With r2SCAN + T-matrix and Boltzmann transport, we obtain for antimony at the phosphorus position (Sb_P) in B3 AlP (defect conc. 1E20/cm³, charge 0) (remark: this method missed its lab check) a lattice thermal conductivity at 200 K of 61.6 W/(m K), a lattice thermal conductivity at 400 K of 36.2 W/(m K) and a lattice thermal conductivity at 600 K of 25.9 W/(m K).
With PBEsol (partly with r2SCAN force constants) + T-matrix and Boltzmann transport, we obtain for platinum at the indium position (Pt_In) in cubic In2O3 (In site with S6 symmetry, charge state +1, free-carrier scattering neglected, defect concentration 1 × 10²⁰ cm⁻³) (remark: the same calculation in r2SCAN missed its lab check on dopants that give free carriers; the defect's scattering is probably a little low) a lattice thermal conductivity at 200 K of 19.8 W/(m K), a lattice thermal conductivity at 400 K of 8.80 W/(m K) and a lattice thermal conductivity at 600 K of 5.91 W/(m K).
With HSE06 (partly with r2SCAN force constants) + T-matrix and Boltzmann transport, we obtain for an interstitial nitrogen atom (N_i) in Si (uncharged, spin moment 1 μ_B per defect, 1e20 defects per cm³) (remark: the same calculation in r2SCAN missed its lab check; leaves out scattering by the defect's spin or reorientation; from a small supercell, whose images affect the defect strongly) a lattice thermal conductivity at 200 K of 168 W/(m K), a lattice thermal conductivity at 400 K of 79.0 W/(m K) and a lattice thermal conductivity at 600 K of 53.4 W/(m K).
With r2SCAN + T-matrix and Boltzmann transport, we obtain for zinc at the carbon position (Zn_C) in 3C-CSi (defect charge +4, off-center Zn resembling an interstitial next to a vacancy, scattering by free carriers excluded, 1e20 defects per cm³) (remark: this method missed its lab check on dopants that give free carriers; the defect's scattering is probably a little low; may not be converged in the phonon mesh) a lattice thermal conductivity at 200 K of 230 W/(m K), a lattice thermal conductivity at 400 K of 141 W/(m K) and a lattice thermal conductivity at 600 K of 105 W/(m K).
Calculations on Pb on Al's site in wurtzite AlN (P63mc) (charge -1, no free-carrier scattering, 1e20 defects/cm³, averaged over directions) with HSE06 (partly with r2SCAN force constants) + T-matrix and Boltzmann transport (remark: the same calculation in r2SCAN missed its lab check on dopants that give free carriers; the defect's scattering is probably a little low) yield a lattice thermal conductivity at 200 K of 107 W/(m K), a lattice thermal conductivity at 400 K of 78.6 W/(m K) and a lattice thermal conductivity at 600 K of 61.1 W/(m K).
Calculations on Mg on B's site in cubic BAs (F-43m) (charge -1, no free-carrier scattering, 1e20 defects/cm³) with HSE06 (partly with r2SCAN force constants) + T-matrix and Boltzmann transport (remark: the same calculation in r2SCAN missed its lab check on dopants that give free carriers) yield a lattice thermal conductivity at 200 K of 182 W/(m K), a lattice thermal conductivity at 400 K of 113 W/(m K) and a lattice thermal conductivity at 600 K of 90.8 W/(m K).
Calculations on zinc at the boron position in boron nitride (F-43m) (charge -1, no free-carrier scattering, 1e20 defects/cm³) with r2SCAN + T-matrix and Boltzmann transport (remark: this method missed its lab check on dopants that give free carriers; the defect's scattering is probably a little low) yield a lattice thermal conductivity at 200 K of 516 W/(m K), a lattice thermal conductivity at 400 K of 305 W/(m K) and a lattice thermal conductivity at 600 K of 257 W/(m K).
Calculations on an interstitial oxygen atom (O_i) in GaN (gallium nitride) (-2 charge state, 1 × 10²⁰ defects per cm³, excluding scattering by free carriers, isotropic average) with PBEsol (partly with r2SCAN force constants) + T-matrix and Boltzmann transport (remark: the same calculation in r2SCAN missed its lab check on dopants that give free carriers; the defect's scattering is probably a little low) yield a lattice thermal conductivity at 200 K of 131 W/(m K), a lattice thermal conductivity at 400 K of 74.5 W/(m K) and a lattice thermal conductivity at 600 K of 54.6 W/(m K).
With r2SCAN + T-matrix and Boltzmann transport, we obtain for the O vacancy in ZnInGaO4 (zinc indium gallium oxide) (R3m, No. 160) (orientationally averaged, ordered configuration, Ga1In3-coordinated O site, defect charge +2, 1×10²⁰ defects per cm³, scattering by free carriers not included) (remark: this method missed its lab check on dopants that give free carriers; the defect's scattering is probably a little low; the real, disordered material conducts heat much less well; a lower structure may have been missed; this charge state may not be the stable one) a lattice thermal conductivity at 200 K of 33.5 W/(m K), a lattice thermal conductivity at 400 K of 15.0 W/(m K) and a lattice thermal conductivity at 600 K of 9.87 W/(m K).
Calculations on selenium at the oxygen position (Se_O) in α-Al2O3 (neutral defects, 1 × 10²⁰ cm⁻³, directionally averaged) with r2SCAN + T-matrix and Boltzmann transport (remark: this method missed its lab check) yield a lattice thermal conductivity at 200 K of 45.1 W/(m K), a lattice thermal conductivity at 400 K of 21.0 W/(m K) and a lattice thermal conductivity at 600 K of 14.5 W/(m K).
Calculations on chromium at the boron position (Cr_B) in cubic BP (neutral charge state, spin moment 3 μ_B, defect density 1×10²⁰ cm⁻³) with PBEsol (partly with r2SCAN force constants) + T-matrix and Boltzmann transport (remark: the same calculation in r2SCAN missed its lab check; leaves out scattering by the defect's spin or reorientation; rough, as its electronic state depends on the k-points; sensitive to a small gap between the defect's levels) yield a lattice thermal conductivity at 200 K of 110 W/(m K), a lattice thermal conductivity at 400 K of 76.5 W/(m K) and a lattice thermal conductivity at 600 K of 60.8 W/(m K).
Calculations on the O vacancy in monoclinic Ga2O3 (3-coordinated O site shared by two Ga octahedra, 1×10²⁰ defects per cm³ with charge +2, phonon scattering by electrons and holes omitted, orientational average) with HSE06 (partly with r2SCAN force constants) + T-matrix and Boltzmann transport (remark: the same calculation in r2SCAN missed its lab check on dopants that give free carriers; the defect's scattering is probably a little low; a lower structure may have been missed; this charge state may not be the stable one) yield a lattice thermal conductivity at 200 K of 16.6 W/(m K), a lattice thermal conductivity at 400 K of 9.04 W/(m K) and a lattice thermal conductivity at 600 K of 6.38 W/(m K).
Calculations on an interstitial arsenic atom (As_i) in cubic diamond (C) (defect charge +1, spin moment 2 μ_B, concentration 1·10²⁰ cm⁻³, neglecting scattering by free electrons and holes) with HSE06 (partly with r2SCAN force constants) + T-matrix and Boltzmann transport (remark: the same calculation in r2SCAN missed its lab check on dopants that give free carriers; leaves out scattering by the defect's spin or reorientation; from a small supercell, whose images affect the defect strongly) yield a lattice thermal conductivity at 200 K of 645 W/(m K), a lattice thermal conductivity at 400 K of 377 W/(m K) and a lattice thermal conductivity at 600 K of 353 W/(m K).
Calculations on Gd on Ga's site in zinc-blende GaAs (F-43m) (neutral, 1e20 defects/cm³) with HSE06 (partly with r2SCAN force constants) + T-matrix and Boltzmann transport (remark: the same calculation in r2SCAN missed its lab check; from a small supercell, whose images affect the defect strongly) yield a lattice thermal conductivity at 200 K of 27.7 W/(m K), a lattice thermal conductivity at 400 K of 16.6 W/(m K) and a lattice thermal conductivity at 600 K of 11.9 W/(m K).
Calculations on magnesium at the gallium position (Mg_Ga) in GaP (gallium phosphide) (1E20 defects/cc, defect charge -1, free-carrier scattering off) with HSE06 (partly with r2SCAN force constants) + T-matrix and Boltzmann transport (remark: the same calculation in r2SCAN missed its lab check on dopants that give free carriers; the defect's scattering is probably a little low) yield a lattice thermal conductivity at 200 K of 89.4 W/(m K), a lattice thermal conductivity at 400 K of 48.9 W/(m K) and a lattice thermal conductivity at 600 K of 33.8 W/(m K).
With r2SCAN + T-matrix and Boltzmann transport, we obtain for tin at the arsenic position (Sn_As) in InAs (indium arsenide) (1E20 defects/cc, defect charge -1, free-carrier scattering off) (remark: this method missed its lab check on dopants that give free carriers; the defect's scattering is probably a little low; the host's gap nearly or wholly closes in this functional) a lattice thermal conductivity at 200 K of 25.0 W/(m K), a lattice thermal conductivity at 400 K of 12.7 W/(m K) and a lattice thermal conductivity at 600 K of 8.26 W/(m K).
With HSE06 (partly with r2SCAN force constants) + T-matrix and Boltzmann transport, we obtain for yttrium at the silicon position (Y_Si) in β-N4Si3 (P63/m, No. 176) (-1 charge state, 1 × 10²⁰ defects per cm³, excluding scattering by free carriers, isotropic average) (remark: the same calculation in r2SCAN missed its lab check on dopants that give free carriers; the defect's scattering is probably a little low; this method makes the pure crystal's conductivity far too high) a lattice thermal conductivity at 200 K of 69.9 W/(m K), a lattice thermal conductivity at 400 K of 46.4 W/(m K) and a lattice thermal conductivity at 600 K of 35.9 W/(m K).
Calculations on oxygen at the germanium position (O_Ge) in zinc-blende Ge0.5Si0.5 (ordered structural model, 1×10²⁰ neutral defects per cm³, oxygen displaced from the lattice site on relaxation, like an interstitial with an adjacent vacancy) with r2SCAN + T-matrix and Boltzmann transport (remark: this method missed its lab check; the real, disordered material conducts heat much less well) yield a lattice thermal conductivity at 200 K of 41.5 W/(m K), a lattice thermal conductivity at 400 K of 25.8 W/(m K) and a lattice thermal conductivity at 600 K of 20.3 W/(m K).
With HSE06 (partly with r2SCAN force constants) + T-matrix and Boltzmann transport, we obtain for a substitutional sulfur dopant (S_Ge) in Ge (defect conc. 1E20/cm³, charge 0) (remark: the same calculation in r2SCAN missed its lab check; rough, as its electronic state depends on the k-points; the force constants are rough) a lattice thermal conductivity at 200 K of 46.0 W/(m K), a lattice thermal conductivity at 400 K of 27.8 W/(m K) and a lattice thermal conductivity at 600 K of 20.2 W/(m K).